Computed values

crystal  space group  functional  max. atomic moment [μ_B]  magnetic polarization J [T]  energy advantage of parallel spin alignment over the best alternative arrangement [meV per magnetic atom]
monoclinic HfNi3O5  Cm  r2SCAN+U  1.66  0.00  -60